Calculated properties

We ran PBEsol ΔSCF on r2SCAN geometries on the N-Ge pair (N_O–Ge_La) in hexagonal La2O3 (charge 0, on the O site with 4 La at 2.37 to 2.45 Å, atom: Ge with 1 N at 1.80 Å and 3 O at 1.81 to 1.87 Å, part of the defect) (remark: such values missed their lab check) and found that its Ge 2p core-level binding energy shift relative to substitutional Ge on the La site in charge state +1 is -0.70 eV. We ran PBEsol ΔSCF on HSE06 geometries on a Ge atom (bonded to 4 O at 1.73 to 1.75 Å; 1.5 Å into the amorphous GeO2 from the interface) in a stack of GeO2 layer on the (001) surface of germanium (remark: atoms' shifts narrowly missed their lab check; one small model of the interface; includes this model's interface dipole) and found that its EB − ⟨EB⟩ for Ge 2p (average taken inside the Ge layer) is 1.80 eV, its initial-state (IS) term of the Ge 2p core-level shift (CLS) with the mean line inside the Ge taken as zero is 0.13 eV and its ΔBE(Ge 2p) from final-state screening (vs. germanium interior average) is 1.67 eV. When the Li-In pair (Li_i–In_Ge) in Ge-I (at the measured lattice, charge 0, atom: Ge with 3 Ge at 2.43 to 2.46 Å, 1 In at 2.60 Å and 1 Li at 2.85 Å, 2.6 Å from the defect) is calculated with HSE06 ΔSCF on r2SCAN geometries (remark: such values missed their lab check; one k-point can split like atoms by about 0.3 eV), the Ge 2p core-level shift (CLS) referenced to the ideal bulk crystal is -0.31 eV. We ran PBEsol ΔSCF on HSE06 geometries on a Ge atom (bonded to 3 Si at 2.39 to 2.59 Å and 1 Ge at 2.51 Å; 2.1 Å from the defect's centre; 2.1 Å into the Si0.5Ge0.5 from the interface) at a Ge vacancy (charge -2; 0.7 Å into the Si0.5Ge0.5 from the interface) in a stack of pseudomorphic Si0.5Ge0.5/Si(001) (remark: atoms' shifts narrowly missed their lab check; one small model of the interface) and found that its Ge 2p core-level shift relative to the same atom in the defect-free structure is -0.68 eV, its Ge 2p core-level shift in the initial-state approximation, with respect to the same atom in the absence of the defect is -0.59 eV and its ΔEB^final(Ge 2p), screening term only, vs. the same atom without the defect is -0.09 eV. We ran PBEsol ΔSCF on r2SCAN geometries on the vacancy-Ge pair (Vac_N–Ge_Al) in 2H-AlN (charge -2, atom: Ge with 3 N at 2.34 to 2.86 Å and 4 Al at 2.36 to 2.89 Å, part of the defect) (remark: such values missed their lab check) and found that its Ge 2p core-level binding energy shift relative to substitutional Ge on the Al site in charge state +1 is -4.26 eV.